First-principles data

- hexagonal lanthanum sesquioxide (P-3m1), hafnium–hafnium complex (HfLa–HfLa), charge +1, spin 1/2, about C1 symmetry, nucleus: La with 7 O at 2.38 to 3.04 Å, 3.48 Å from the atom with the most spin, mean of 2 alike: HSE06 hybrid DFT (remark: this charge is never the stable one; the isotropic part lacks core polarization) A$_{iso}$(¹³⁹La) 27.8 MHz, anisotropic ¹³⁹La hyperfine coupling constant b (A∥ = a + 2b) 5.80 MHz